Computed values

DFT-PBEsol run on PdCo₃Fe₄ in No. 229, neutral vacancy on the cobalt sublattice, 32 atoms/cell finished: electronic DOS in a window of about ±0.4 eV centered on the Fermi energy = 0.894 states/eV per atom, DOS spin polarization near EF = -65.82 %, maximum spin magnetic moment on a single atom = 2.850 Bohr magnetons
WC run on VN in No. 194, nitrogen-site sulfur, with 25% sulfur finished: electronic DOS in a window of about ±0.4 eV centered on the Fermi energy = 0.605 states/eV per atom